Computed values

| Formula | Symmetry | Case | Theory | Remark | Electron effective mass [m_0] |
|---|---|---|---|---|---|
| ordered In2Si0.5Ge1.5O7 | R-3m | - | PBE | - | 0.19 |
| antimony trisulfide | P-3m1 | freestanding sheet, 2 monolayers | LDA | - | 0.14 |
| ordered Ba0.75Sr0.25ZrO3 | Pm | - | PBE | - | 0.59 |
| ZrAsBr | P3m1 | freestanding sheet, 1 ML | r2SCAN | - | 2.03 |
| δ-GaSe | P63mc | sheet, 1 layer | rev-vdW-DF2 | - | 0.15 |
| GeSb2Se4 | R3m | - | r2SCAN | doubtful | 0.19 |
| ordered Rb0.25Na0.75LiO | Pm | - | PBEsol | - | 0.43 |
| ordered Sn0.25Ge0.5Si0.25O2 | P-1 | - | WC | - | 0.22 |
| LuYO3 | P3m1 | - | r2SCAN | - | 0.81 |
| AlGa2PAs2 | P3m1 | - | PBE+D3(BJ) | - | 0.08 |
| SnTiZr2Pb4O12 | I4mm | - | mBJ | - | 0.67 |
| ordered InAl0.75Ga0.25O3 | R3 | - | PBE+D3 | - | 0.24 |
| LiAg2Cu2Cl5 | Cm | - | PBE | - | 0.38 |
| Mg2GeSiN4 | Pc | - | GLLB-SC | - | 0.33 |
| Nb2Zr2Ba3O12 | R-3m | - | LDA | - | 0.50 |
| ordered LiTa0.5Nb0.5O3 | R-3 | - | PBE | - | 0.64 |
| ordered W0.5Mo0.5O3 | Pmn21 | - | rVV10 | - | 0.83 |
| HgPdCs2I5Cl | Fmm2 | - | PBE | - | 0.58 |
| ordered HfSi0.5Ge0.5O4 | Immm | - | PBEsol | - | 0.41 |
| ordered In0.25Al0.75As0.5Sb0.5 | Pmm2 | - | PBE | - | 0.06 |
| HfSi3O8 | Immm | - | PBEsol | - | 0.81 |
| Zn6SeSTe4 | C2 | - | PBEsol | - | 0.10 |
| Hf2TiS6 | C2/m | - | PBE+D3(BJ) | doubtful | 0.62 |
| ordered Cd0.25Hg0.75I0.5Br1.5 | Pmm2 | - | PBE+D3(BJ) | - | 0.23 |
| alpha-tin selenide | Pnma | - | GLLB-SC | - | 0.17 |
| ordered BiSbSe0.5Te2.5 | Pm | freestanding sheet, 2 monolayers | LDA | - | 0.08 |
| lead tetrafluoride | I4/mmm | freestanding sheet, 2 monolayers | PBE+D3(BJ) | - | 0.91 |
| WMg2CaO6 | P21/c | - | r2SCAN | - | 1.06 |
| SrLiNaGeS4 | I-4 | - | PBEsol | - | 0.52 |
| CsRbCd2F6 | Fm-3m | - | revPBE+D3 | - | 0.41 |
| ordered SnSe0.625S0.375 | Cm | - | r2SCAN | - | 0.21 |
| ScInLa2O6 | R3 | - | optB88-vdW | - | 0.75 |